Q: What does r²SCAN+D4 give for LuCuSe2 (P3m1)?
A: The mean atomic volume is 22.0 Å^3/atom.

Q: What does DFT (PBE) give for Zn2Mn3O8 (C2/m)?
A: The mean atomic volume is 10.5 Å^3/atom.